| Formula | System | Method | Result |
|---|---|---|---|
| the reactant complex of the gas-phase protolysis IrF6 + CH3OH → Ir(CH3O)F5 + HF | quartet | ωB97X-D3(BJ) | r_H–F (bond formed during the reaction) 1.13 Å; H-F MBO (bond formed on reaction) 0.53 |
| saddle point for the gas-phase ZrF$_4$ + HI → ZrF$_3$I + HF protonolysis reaction | on the singlet potential energy surface | ωB97X-D3(BJ) | H-F distance (forming bond) 1.27 Å; Mayer bond order of the forming H-F bond 0.30 |
| saddle point for the gas-phase HfF$_4$ + HCl → HfClF$_3$ + HF protonolysis reaction | on the singlet potential energy surface | ωB97X-D3(BJ) | H-F distance (forming bond) 1.21 Å; Mayer bond order of the forming H-F bond 0.37 |
| reactant complex (RC) for TiF4 + (CH3)2NNH2 → Ti(CH3N(CH3)NH)F3 + HF (protolysis, gas phase) | calculated as a singlet | ωB97X-D3(BJ) | r_H–F (bond formed during the reaction) 2.19 Å; H-F MBO (bond formed on reaction) 0.02 |
| complex between the products MoOF$_3$I and HF of the gas-phase MoOF$_4$ + HI protolysis | total electron spin 0 | ωB97X-D3(BJ) | r_H–F (bond formed during the reaction) 0.94 Å; H-F MBO (bond formed on reaction) 0.91 |
| gas-phase reaction HF + cyclo[CH2SiH2CH2SiH2] → CH3SiH2CH2SiH2F | second reactant: a molecular model of a carbosilane ring of two Si; surface modeled: a low-k organosilicate | ωB97X-D3(BJ) | r(H–F) of the reacting bond in the first reactant 0.93 Å; H-F Mayer BO (reacting bond, reactant 1) 0.97; bond distance d(Si–C) (reactant 2, reacting bond) 1.89 Å; MBO of the reacting Si–C bond in reactant 2 1.03; Hirshfeld stockholder charge on the Si atom where the second reactant reacts 0.34 e |
| TS structure for the gas-phase reaction between WF$_6$ and Si(OOH)(OSiH$_3$)$_3$ forming W(OOSi(OSiH$_3$)$_3$)F$_5$ with loss of HF | singlet path; second reactant: a molecular model of a hydroperoxide; surface modeled: silica | ωB97X-D3(BJ) | H-F distance (forming bond) 1.05 Å; Mayer bond order of the forming H-F bond 0.64 |
| prereactive complex (MoOF$_4$ + Si(OH)(CH$_3$)(OSiH$_3$)$_2$ → MoO(OSi(CH$_3$)(OSiH$_3$)$_2$)F$_3$ + HF, gas phase) | singlet; second reactant: a molecular model of a silanol beside a methyl; surface modeled: a low-k organosilicate | ωB97X-D3(BJ) | r_H–F (bond formed during the reaction) 2.58 Å; H-F MBO (bond formed on reaction) 0.00 |
| entrance-channel complex of the protolysis TaF$_5$(g) + HN(CH$_3$)$_2$(g) → Ta(N(CH$_3$)$_2$)F$_4$(g) + HF(g) | total electron spin 0 | ωB97X-D3(BJ) | r_H–F (bond formed during the reaction) 2.52 Å; H-F MBO (bond formed on reaction) 0.00 |
| gas-phase reaction HF + Si(CH3)(OSiH3)3 → CH4 + SiF(OSiH3)3 | second reactant: a molecular model of a methyl; surface modeled: a low-k organosilicate | ωB97X-D3(BJ) | r(H–F) of the reacting bond in the first reactant 0.93 Å; H-F Mayer BO (reacting bond, reactant 1) 0.97; bond distance d(Si–C) (reactant 2, reacting bond) 1.84 Å; MBO of the reacting Si–C bond in reactant 2 1.22; Hirshfeld stockholder charge on the Si atom where the second reactant reacts 0.57 e |
| the transition state of the gas-phase silylation MoO2F2 + SiH2Cl2 → MoO2(SiHCl2)F + HF | singlet path | ωB97X-D3(BJ) | H-F distance (forming bond) 1.16 Å; Mayer bond order of the forming H-F bond 0.44 |
| gas-phase conversion of RuOF$_4$ to RuO(SiH$_3$)F$_3$ via silylation by SiH$_4$ with release of HF | - | ωB97X-D3(BJ) | r_H–F (new bond in product 2) 0.93 Å; Mayer bond order between the newly bonded H and F atoms in the second product 0.97 |
| saddle point for the gas-phase TaF$_5$ + HI → TaF$_4$I + HF protonolysis reaction | on the singlet potential energy surface | ωB97X-D3(BJ) | H-F distance (forming bond) 1.26 Å; Mayer bond order of the forming H-F bond 0.32 |
| saddle point for the gas-phase RuOF$_4$ + HCl → RuOClF$_3$ + HF protonolysis reaction | on the singlet potential energy surface | ωB97X-D3(BJ) | H-F distance (forming bond) 1.37 Å; Mayer bond order of the forming H-F bond 0.22 |
| the transition state of the gas-phase protolysis TiF4 + (CH3)2NNH2 → Ti(CH3N(CH3)NH)F3 + HF | singlet path | ωB97X-D3(BJ) | H-F distance (forming bond) 1.06 Å; Mayer bond order of the forming H-F bond 0.64 |
| reactant complex (RC) for TaF5 + (CH3)2NNH2 → Ta(CH3N(CH3)NH)F4 + HF (protolysis, gas phase) | calculated as a singlet | ωB97X-D3(BJ) | r_H–F (bond formed during the reaction) 2.24 Å; H-F MBO (bond formed on reaction) 0.00 |
| gas-phase conversion of TaF$_5$ to Ta(SiHCl$_2$)F$_4$ via silylation by SiH$_2$Cl$_2$ with release of HF | - | ωB97X-D3(BJ) | r_H–F (new bond in product 2) 0.93 Å; Mayer bond order between the newly bonded H and F atoms in the second product 0.97 |
| product complex of the gas-phase protolysis IrF6 + HN(CH3)2 → Ir(N(CH3)2)F5 + HF | S = 3/2 | ωB97X-D3(BJ) | r_H–F (bond formed during the reaction) 0.95 Å; H-F MBO (bond formed on reaction) 0.89 |
| saddle point for the gas-phase TiF$_4$ + N$_2$H$_4$ → Ti(NH$_2$NH)F$_3$ + HF protonolysis reaction | on the singlet potential energy surface | ωB97X-D3(BJ) | H-F distance (forming bond) 1.04 Å; Mayer bond order of the forming H-F bond 0.68 |
| TS for the gas-phase reaction of WF$_6$ with C$_6$H$_5$OH to give W(OC$_6$H$_5$)F$_5$ and HF | singlet path; second reactant: a molecular model of a phenolic hydroxyl; surface modeled: an oxidised carbon mask, or a resist | ωB97X-D3(BJ) | H-F distance (forming bond) 1.07 Å; Mayer bond order of the forming H-F bond 0.60 |